First-principles data

| Compound | Symmetry | System | Functional | Remark | e²qQ/h (⁹¹Zr) [MHz] |
|---|---|---|---|---|---|
| monoclinic zirconia | - | vanadium-for-Zr substitution, charge 0, spin 1/2, about C1 symmetry, nucleus: Zr with 7 O at 2.07 to 2.28 Å, 3.31 Å from the atom with the most spin | DD-PBE0 on HSE06 geometries | not checked against measurements | -29.5 |
| HfZrO4 | Pc | Al on Hf's site next to W on Hf's site, polar orthorhombic phase, Hf and Zr in alternate (001) planes, charge 0, spin 1/2, about C1 symmetry, nucleus: Zr with 7 O at 2.01 to 2.35 Å, 3.46 Å from the atom with the most spin | DD-PBE0 on HSE06 geometries | not checked against measurements | -28.2 |
| 2H-aluminum nitride | - | Ge–Zr defect pair (GeAl–ZrAl), charge -1, spin 1/2, about Cs symmetry, nucleus: Zr with 4 N at 2.01 to 2.28 Å and 1 Ge at 2.60 Å, part of the defect and with the most spin | DD-PBE0 on HSE06 geometries | not checked against measurements | 38.2 |
| ZrSiO4 | I41/amd | P on Si's site next to a vacancy of O, charge 0, spin 1/2, about Cs symmetry, nucleus: Zr with 7 O at 2.15 to 2.29 Å, with the most spin | r2SCAN on HSE06 geometries | not checked against measurements | 14.5 |